First-principles data

| compound | system | method | remark | thermochemical reaction threshold ΔE(0 K) [eV] |
|---|---|---|---|---|
| gas-phase dissociative ionization e⁻ + Mo(EtCp)2H → Mo(EtCp)2⁺ + H + 2 e⁻ | - | ωB97M-V//ωB97X-D3(BJ) | not checked against measurements | 8.29 |
| fragmentation of gaseous SiCl<sub>2</sub>(NH<sub>2</sub>)<sub>2</sub> into SiCl<sub>2</sub>(NH<sub>2</sub>) and NH<sub>2</sub>⁻ upon electron capture | - | ωB97M-V//ωB97X-D3(BJ) | not checked against measurements | 4.15 |
| gas-phase dissociative electron attachment e⁻ + MoO(Me-amd) → MoO⁻ + Me-amd | Me-amd: N,N'-dimethylacetamidinato | r2SCAN-D4//ωB97X-D3(BJ) | not checked against measurements; a ground state's spin is unsure | 3.50 |
| the gas-phase dissociative electron attachment e⁻ + WCl3(NH2) → WCl3 + NH2⁻ | - | B2GP-PLYP-D3(BJ)//ωB97X-D3(BJ) | not checked against measurements | 3.02 |
| gas-phase Br⁺ formation via e⁻ + IBr → I + Br⁺ + 2e⁻ | - | CCSD(T)//ωB97X-D3(BJ) | not checked against measurements | 13.35 |
| reaction WFCl<sub>2</sub>(g) + e⁻ → WFCl(g) + Cl⁻(g) | - | CCSD(T)//ωB97X-D3(BJ) | not checked against measurements; includes a large, rough spin-orbit shift; a ground state's spin is unsure | 0.62 |
| electron-induced ion-pair dissociation of gaseous SnCl<sub>2</sub>(OH<sub>2</sub>) into H<sub>2</sub>O⁺ and SnCl<sub>2</sub>⁻ | - | PBE0-D3(BJ)//ωB97X-D3(BJ) | not checked against measurements | 11.43 |
| dissociative attachment of a free electron to YCl<sub>2</sub>Br (gas phase, products YCl<sub>2</sub>⁻ and Br) | - | r2SCAN-D4//ωB97X-D3(BJ) | not checked against measurements | 3.51 |